Q: What does SevenNet-l3i5 (machine-learned potential) give for B5N8Sc3 (P3m1, #156) (remark: doubtful: it includes the strain energy of another functional's geometry)?
A: The formation energy is -0.5 eV per atom.

Task: estimate the PET-MAD-S 1.6+D3(BJ) (machine-learned potential) result for Ca2H2ClBr (P4mm).
Answer: formation energy -1.7 eV per atom

Q: What does SCAN give for ClO4Y3 (P4/mmm, #123) (remark: doubtful: it includes the strain energy of another functional's geometry)?
A: The formation energy is -3.6 eV per atom.

Task: estimate the PBE result for CdPb4S5 (P-6m2, #187) (remark: doubtful: it includes the strain energy of another functional's geometry).
Answer: formation energy -0.4 eV per atom

Q: What does PBEsol give for C2NbSi (P3m1, #156) (remark: doubtful: it includes the strain energy of another functional's geometry)?
A: The formation energy is 0.0 eV per atom.

Task: estimate the r2SCAN+D3(BJ) result for NbSe2Te2Y (P-6m2, #187).
Answer: formation energy -0.9 eV per atom

Q: What does SCAN give for HgBe5Te6 (Cm) (remark: doubtful: it includes the strain energy of another functional's geometry)?
A: The formation energy is -0.4 eV per atom.

Q: What does r2SCAN+D3(BJ) give for Al2InO6Sc (P2_1/c, #14) (remark: doubtful: it includes the strain energy of another functional's geometry)?
A: The formation energy is -2.9 eV per atom.